First-principles data

formula & symmetry & functional & result \\
\hline
Sc$_{5}$O$_{7}$ & C2/m & DFT (r2SCAN) & λ⟨ω²⟩ (r2SCAN) 654 meV²; logarithmic average phonon frequency ω$_{log}$ 39.8 meV \\
PtAg3 & Pm-3m & DFT (r2SCAN) & λ⟨ω²⟩ (r2SCAN) 25 meV²; ω$_{log}$ (r2SCAN) 11.8 meV \\
Ba$_{6}$PdAu$_{2}$ & Pnnm & DFT (r2SCAN) & λ⟨ω²⟩ (r2SCAN) 10 meV²; logarithmic average phonon frequency ω$_{log}$ 5.8 meV \\
Sc6N5 & C2/m & DFT (r2SCAN) & λ⟨ω²⟩ (r2SCAN) 467 meV²; ω$_{log}$ (r2SCAN) 45.8 meV; thermodynamic critical field H$_{c}$ at 0 K 0 mT \\
InCu$_2$Ho & Fm-3m, No. 225 & DFT (r2SCAN) & λ⟨ω²⟩ (r2SCAN) 55 meV²; ω$_{log}$ (r2SCAN) 10.6 meV \\
AgAu$_{7}$ & Fm-3m & DFT (r2SCAN) & λ⟨ω²⟩ (r2SCAN) 22 meV²; ω$_{log}$ (r2SCAN) 8.8 meV \\
RbAg$_{3}$Al$_{2}$ & Cmcm & DFT (r2SCAN) & λ⟨ω²⟩ (r2SCAN) 111 meV²; ω$_{log}$ (r2SCAN) 14.4 meV \\